r²SCAN run on Ag2GeWO6 (R3) finished: cell volume per atom = 12.7 Å³/atom
r²SCAN+rVV10 run on LiSr2CuH6 (Fm-3m) finished: crystallographic density Dx = 3.93 g/cm³, energy above the convex hull of competing phases = 21 meV atom⁻¹, energy of cohesion = 2.87 eV/atom
an independent-particle absorption spectrum (r²SCAN+rVV10, shifted to G0W0's gap) run on BaNb2Te4 (Pmm2) (remark: on G0W0's gap) finished: optical absorption coefficient α at 1064 nm = 10.39 per μm, birefringence Δn at 1064 nm = 1.348, index of refraction at 1064 nm = 4.38
r²SCAN+rVV10 run on cadmium hydroxybromide (C2/m) finished: formation energy from the elements = -1.17 eV/atom
r²SCAN run on Li3Y2Co9O18 (C2/m) finished: formation energy from the elements = -1.89 eV/atom
r²SCAN run on aluminum hydride (Pm-3m) (remark: without LO-TO splitting) finished: maximum zone-center phonon frequency (no LO-TO splitting) = 1921 cm^-1
a calculation of effective masses (r²SCAN on HSE06's structure, without spin-orbit coupling) run on chalcopyrite MgSiAs2 (I-42d) finished: lowest hole effective mass in any crystal direction = 0.27 m0, hole effective mass in the heaviest direction = 0.56 m0, energy separation between the highest and second-highest valence bands at the VBM k-point = 0.28 eV, smallest vertical gap to the next band up among states near the conduction band edge = 0.65 eV, closest approach in energy of the top valence band to the next lower band around the VBM = 0.20 eV, r2SCAN mean effective mass m* of the heavier carrier type = 0.42 m0
a learned potential, harmonic, on a structure that the potential relaxed and DFT didn't run on sodium tetrafluoroborate (Pmn2_1) finished: frequency of the softest zone-centre optic mode with a machine-learning interatomic potential (negative when imaginary) = 66 cm^-1, highest Γ-point phonon frequency without LO-TO splitting (machine-learning potential) = 1122 cm^-1, lowest phonon frequency at cell-doubling wavevectors from a machine-learning potential (negative if imaginary) = 27 cm^-1, largest imaginary phonon frequency from a machine-learning potential (given as negative, 0 if none) = 0 cm^-1, upper limit of the phonon spectrum predicted by an ML potential = 1224 cm^-1, average vibrational frequency calculated with a machine-learned force field = 421 cm^-1